Computed values

Calculations on AgInTe2 (silver indium telluride) (I-42d, #122) (ε_[110] = +2.25%, uniaxial) with PET-MAD-S 1.6 (machine-learned potential) yield a lowest optical phonon at the zone centre (negative if imaginary) of 29.68 cm⁻¹. With r2SCAN, we obtain for Au5Pb (R32) a lowest optical phonon at the zone centre (negative if imaginary) of 11.73 cm⁻¹. With r2SCAN, we obtain for ordered BaS0.5Se0.5 (R-3m, #166) a lowest optical phonon at the zone centre (negative if imaginary) of 72.55 cm⁻¹, a mean lattice thermal conductivity at 300 K of 4.587 W/(m K), a lattice thermal conductivity across the c axis at 300 K of 4.487 W/(m K), a lattice thermal conductivity along the c axis at 300 K of 4.789 W/(m K) and a mean lattice thermal conductivity at 300 K with a single isotope of each element of 4.636 W/(m K). Calculations on HfN6Nb3V2 (P3m1, #156) with PET-OMAD-S (machine-learned potential) yield a lowest optical phonon at the zone centre (negative if imaginary) of 77.33 cm⁻¹. With r2SCAN, we obtain for Pb2SSe2Sn2Te (Cm, #8) (biaxially strained by +2% in the (001) plane) (remark: doubtful: the cells may differ in a second way, such as a distortion that only some of them made, so their differences needn't come from the stated change) a lowest optical phonon at the zone centre (negative if imaginary) of -44.91 cm⁻¹. With PBEsol, we obtain for Au2SbSn (R-3m, #166) (biaxially strained by +1.5% in the (11-20) plane) a lowest optical phonon at the zone centre (negative if imaginary) of 74.24 cm⁻¹. Calculations on As2BaMg2O8 (R-3, #148) with r²SCAN+D4 yield a lowest optical phonon at the zone centre (negative if imaginary) of 83.75 cm⁻¹, a mean electronic relative permittivity of 3.008, a long-wavelength refractive index (mean over directions) of 1.734 and a birefringence (extraordinary less ordinary index) of -0.017. With r2SCAN, we obtain for AgLiO4Sr2 (P4/mmm, #123) a lowest optical phonon at the zone centre (negative if imaginary) of 102.3 cm⁻¹. Calculations on Nb3Ti (Fm-3m, #225) with MACE-MPA-0 (machine-learned potential) yield a lowest optical phonon at the zone centre (negative if imaginary) of 105.7 cm⁻¹. With PET-OMat-S (machine-learned potential), we obtain for In4Al2As3Bi3 (P3m1) a lowest optical phonon at the zone centre (negative if imaginary) of 13.48 cm⁻¹. With PBEsol, we obtain for La4O4Pb3Sn (I4mm, #107) a lowest optical phonon at the zone centre (negative if imaginary) of 31.89 cm⁻¹. With MACE-MPA-0 (machine-learned potential), we obtain for CoMn (Pm-3m, #221) (biaxially strained by +3.6% in the (110) plane) a lowest optical phonon at the zone centre (negative if imaginary) of 187.4 cm⁻¹. Calculations on Ba2GaSi (Amm2, #38) with PBEsol yield a lowest optical phonon at the zone centre (negative if imaginary) of 64.49 cm⁻¹, an electron-phonon coupling constant λ of 1.001 and an electrons' mean free path at 300 K of 1.825 nm. Calculations on AsCl6K2Tl (R3, #146) (+1.6% biaxial strain in (11-20), no Poisson relaxation) with MACE-MPA-0 (machine-learned potential) yield a lowest optical phonon at the zone centre (negative if imaginary) of 32.35 cm⁻¹. Calculations on N2OZr2 (I4/mmm, #139) with vdW-DF3-opt1 yield a lowest optical phonon at the zone centre (negative if imaginary) of 158.2 cm⁻¹. Calculations on MnNi2 (Fd-3m, #227) with PBEsol (remark: not the ground state) yield a lowest optical phonon at the zone centre (negative if imaginary) of 41.96 cm⁻¹. With HSE06, we obtain for Ba2CaCl6 (P-62m) a lowest optical phonon at the zone centre (negative if imaginary) of 59.44 cm⁻¹. With rVV10, we obtain for orthorhombic SiS2 (Ibam) (+1.5% uniaxial strain along [100]) (remark: doubtful: it relaxed to a cell whose proportions differ from the given one's by over 8%) a lowest optical phonon at the zone centre (negative if imaginary) of 78.62 cm⁻¹. With PET-OMAD-S+D3(BJ) (machine-learned potential), we obtain for Cl3Ge (R-3, #148) (in the unit cell of SiCl3) a lowest optical phonon at the zone centre (negative if imaginary) of 35.70 cm⁻¹. With r2SCAN, we obtain for BaBiBrO2 (I4mm, #107) (in the unit cell of BaBiO2I) a lowest optical phonon at the zone centre (negative if imaginary) of 55.63 cm⁻¹, a mean electronic relative permittivity of 4.349, a long-wavelength refractive index (mean over directions) of 2.086 and a birefringence (extraordinary less ordinary index) of -0.260. With PBEsol, we obtain for AlGaSb2O8 (P2) a lowest optical phonon at the zone centre (negative if imaginary) of 167.2 cm⁻¹, a mean electronic relative permittivity of 4.456 and a long-wavelength refractive index (mean over directions) of 2.111. With r2SCAN, we obtain for BaMo2O8Sr (Pm, #6) (biaxially strained by +1.6% in the (100) plane) a lowest optical phonon at the zone centre (negative if imaginary) of 42.34 cm⁻¹. With PBEsol, we obtain for Ir2O8TaV (Immm, #71) a lowest optical phonon at the zone centre (negative if imaginary) of 44.15 cm⁻¹. Calculations on CuRhScZr (F-43m, #216) (biaxially strained by +1.5% in the (001) plane) with HSE06 yield a lowest optical phonon at the zone centre (negative if imaginary) of 62.89 cm⁻¹.